Simulation summary

Task: estimate the r2SCAN+rVV10 result for samarium oxyiodide (space group No. 129).
Answer: volumetric mass density 6.60 g/cm3 and energy relative to competing phases -205 meV/atom

Q: What does DFT (r2SCAN) give for the strontium manganese antimonide SrMn2Sb2 (space group No. 164)?
A: The volumetric mass density is 5.18 g/cm3, the energy relative to competing phases is -69 meV/atom and the atomisation energy per atom is 3.35 eV/atom.

Task: estimate the DFT (r2SCAN) result for the barium thorium palladium phosphide BaThPd2P2 (space group No. 194).
Answer: volumetric mass density 8.01 g/cm3, atomisation energy per atom 5.12 eV/atom and total DOS at the Fermi energy 0.08 per eV per atom

Task: estimate the r2SCAN+rVV10 result for the lead platinum iodide PbPtI6 (space group No. 15).
Answer: volumetric mass density 6.19 g/cm3, energy relative to competing phases 75 meV/atom and atomisation energy per atom 2.55 eV/atom

Q: What does DFT (r2SCAN) give for Ba2In13BiTe2 (space group Cmcm)?
A: The volumetric mass density is 6.63 g/cm3, the energy relative to competing phases is 44 meV/atom, the atomisation energy per atom is 2.78 eV/atom and the total DOS at the Fermi energy is 0.35 per eV per atom.

Task: estimate the r2SCAN+rVV10 result for barium copper sulfur fluoride (space group No. 129).
Answer: volumetric mass density 5.61 g/cm3, energy relative to competing phases -17 meV/atom and atomisation energy per atom 4.90 eV/atom

Task: estimate the DFT (r2SCAN) result for Cu3S2 (space group P-421m).
Answer: volumetric mass density 5.53 g/cm3, energy relative to competing phases -14 meV/atom, atomisation energy per atom 3.79 eV/atom and total DOS at the Fermi energy 0.66 per eV per atom

Q: What does DFT (r2SCAN) give for the barium silver oxide BaAgO2 (space group No. 131) (ISPIN = 1)?
A: The volumetric mass density is 6.58 g/cm3, the atomisation energy per atom is 4.22 eV/atom and the total DOS at the Fermi energy is 0.096 per eV per atom.